Crystal, Space group, experiment, Functional, Result
cubic TaMg, #221, -, PBEsol, density 9.424 g/cm³; mean distance to the nearest neighbour 2.864 Å; lattice constant a 3.307 Å; mean distance from the Ta site to its 8 nearest neighbours 2.864 Å
rhombohedral InBBi₂, #160, -, PBE, density 8.057 g/cm³; mean distance to the nearest neighbour 2.582 Å; lattice constant a 3.683 Å; lattice constant c 28.62 Å; mean distance from the Bi site to its first shell of neighbours 2.348 Å
tetragonal AgLi, #123, "AgLi (CsCl type, Pm-3m): density = 5.99 g/cm³", LDA, density 6.726 g/cm³; mean distance to the nearest neighbour 2.641 Å; lattice constant a 3.080 Å; lattice constant c 2.987 Å; mean distance from the Li site to its 12 nearest neighbours 2.772 Å
tetragonal Cs₂ZrBrI₅, #107, -, LDA, density 5.140 g/cm³; mean distance to the nearest neighbour 3.016 Å; lattice constant a 7.935 Å; lattice constant c 10.99 Å; mean distance from the Zr site to its 6 nearest neighbours 2.786 Å